First-principles data

With r2SCAN, we obtain for IK3N2O4 (Cm) a net moment of 0.00 μB per atom.
With a learned potential, which relaxed it where DFT didn't, we obtain for Bi2Ni8S5 (P1) a volume, as a learned potential alone relaxes it of 15.62 Å³ per atom, a formation energy, as a learned potential alone relaxes it of -0.306 eV per atom and an energy above rivals, as a learned potential alone relaxes it of 72 meV per atom.
With r2SCAN, we obtain for ordered K0.75Na0.25Cl (Pm-3m) a density of 2.00 g/cm³, an energy above competing phases of 34 meV/atom and a cohesive energy of 3.27 eV/atom.
With PBEsol, quasi-harmonic to first order, we obtain for HfZr (P-6m2) a mean linear thermal expansion at 300 K by PBEsol of 6.4 10⁻⁶/K, a mean linear thermal expansion from 300 to 1000 K by PBEsol of 6.7 10⁻⁶/K and a mean Grüneisen parameter at 300 K by PBEsol of 1.09.
With G0W0 from r²SCAN (with r²SCAN's spin-orbit coupling added), we obtain for ordered Cs1.5Na1.5As (R-3m) a calculated least direct gap by G0W0 with spin-orbit coupling of 1.23 eV and a calculated excess of the least direct gap over the band gap by G0W0 with spin-orbit coupling of 0.14 eV.
Calculations on Pt3Ge2 (Cmcm) with r²SCAN, for the best-conducting or the mean polarisation yield an energy of the lowest plasmon for the best-conducting or the mean polarisation of 18.88 eV.
Calculations on C2TaZr (R-3m) with PBEsol yield a logarithmic mean energy of the phonons that couple of 32.8 meV, a London penetration depth without defects of 40 nm, a coherence length without defects of 273 nm, a spread of the superconducting gap over the Fermi surface of 27 % and a product of λ and the phonons' mean square energy of 1199 meV².
Calculations on TaNb (Cmmm) with r2SCAN yield a net moment of 0.00 μB per atom.
With HSE06, we obtain for Bi2I2MgTe3 (P-3m1) a calculated band gap of 1.53 eV.
Calculations on PdGeS (Pca21) with HSE06 with spin-orbit coupling yield a calculated band gap of 0.46 eV.
With r²SCAN+rVV10, we obtain for O6SiTh2 (C2) (remark: without LO-TO splitting) a top optical phonon of 1018 cm⁻¹.
Calculations on Lu3Br8 (P-3m1) with r²SCAN+rVV10 yield a calculated band gap of 0.00 eV.
Calculations on iodosyl trifluoride (IOF3) (P212121) with r²SCAN+rVV10 yield a net moment of 0.00 μB per atom.
Calculations on Ag3AuCa3P2 (P-62m) with r2SCAN yield an energy of formation of -0.74 eV per atom.
With rev-vdW-DF2, we obtain for germanium dichloride (GeCl2) (Pnnm) a density of 3.10 g/cm³.
With at 0 K, r²SCAN+rVV10, we obtain for BaLaON (Cc) a largest clamped Pockels coefficient r of 13.00 pm/V, a clamped n³r in the best direction of 176.5 pm/V and a largest clamped n³r over the permittivity along the field of 7.50 pm/V.